Computed values

Calculations on substitutional Se on the O site in monoclinic hafnium(IV) oxide (P2₁/c, No. 14) (direction-averaged, with 1 × 10²⁰ cm⁻³ of neutral defects on threefold O sites, Se in a relaxed off-centre position) with PBEsol (partly with r²SCAN force constants) + T-matrix and Boltzmann transport (remark: the same calculation in r2SCAN missed its lab check; the host's anharmonic force constants fit less well than usual) yield a relative reduction in κph (300 K) of 20 % and an extra thermal resistivity at T = 300 K of 19 m K/kW. Calculations on an N dangling bond bonded to two Si near the interface between nitridated SiO₂ and Si₀.₇₅Ge₀.₂₅(110) coherently strained to Si (0.3 Å into the amorphous SiO2 from interface 2, total charge 0, reaction: N-H → bare N + H on a nearby anion) with HSE06 (remark: one path at one site in one model; not checked against measurements) yield a ΔE‡ (forward) of 2.33 eV, an activation energy of the reverse reaction of 0.04 eV and a reaction energy (negative = exothermic) of 2.30 eV.